FeZrF7 (P2_1) was studied in r2SCAN+U+rVV10, where its ρ equals 4.15 g cm⁻³ and its decomposition energy ΔE_d (compound minus competing phases) equals 21 meV per atom.

Within DFT-r2SCAN, ScWCu2C (C2/m) is found to have a ρ of 9.31 g cm⁻³, a decomposition energy ΔE_d (compound minus competing phases) of 59 meV per atom, an atomisation energy per atom of 5.72 eV/atom and a total density of states (TDOS) at E_F of 0.30 per eV per atom.

Within r2SCAN+rVV10, Co3AsP (P2_1/m) is found to have a ρ of 7.87 g cm⁻³, a decomposition energy ΔE_d (compound minus competing phases) of 36 meV per atom, an atomisation energy per atom of 4.65 eV/atom and a total density of states (TDOS) at E_F of 0.44 per eV per atom.

MnCu2 (Cmme) was studied in DFT-r2SCAN, where its ρ equals 8.09 g cm⁻³, its decomposition energy ΔE_d (compound minus competing phases) equals 45 meV per atom, its atomisation energy per atom equals 3.69 eV/atom and its total density of states (TDOS) at E_F equals 0.36 per eV per atom.